Fr₂PaPo₃ (C2/m)
functional: r2SCAN+rVV10
average partial charge on francium by Bader partitioning: 0.74 e
average partial charge on protactinium by Bader partitioning: 1.82 e
average partial charge on polonium by Bader partitioning: -1.10 e

LaPtCu (P6̄m2)
functional: r²SCAN
average partial charge on lanthanum by Bader partitioning: 1.62 e
average partial charge on platinum by Bader partitioning: -1.35 e
average partial charge on copper by Bader partitioning: -0.28 e

ZrTi (Amm2)
functional: r²SCAN
average partial charge on zirconium by Bader partitioning: -0.05 e
average partial charge on titanium by Bader partitioning: 0.05 e

BaPd4Au8 (I4/mmm)
functional: r²SCAN
average partial charge on barium by Bader partitioning: 1.39 e
average partial charge on palladium by Bader partitioning: -0.03 e
average partial charge on gold by Bader partitioning: -0.16 e